GGA-PBEsol gives Ti2Nb4NiRu5 (I4/mmm) a DOS near EF (about ±0.4 eV) of 0.827 states/eV per atom, a Voigt–Reuss–Hill shear modulus of 72.25 GPa, a Young's modulus E in the Hill approximation of 196.9 GPa, a highest zone-center phonon frequency of the computed cell of 305.7 cm^-1, a Poisson's ratio from the Hill-averaged bulk and shear moduli of 0.363 and an aggregate compressional wave velocity VP of 5.897 km s⁻¹.
optB88-vdW gives hexagonal C6Ti5W (P-6m2) (on the lattice of WMo5C6) a DOS near EF (about ±0.4 eV) of 0.507 states/eV per atom.
OFR2 gives cubic NiV3 (Pm-3n) a DOS near EF (about ±0.4 eV) of 1.295 states/eV per atom.
r²SCAN predicts that In3SbSe2 (Fmmm) has a DOS near EF (about ±0.4 eV) of 0.307 states/eV per atom.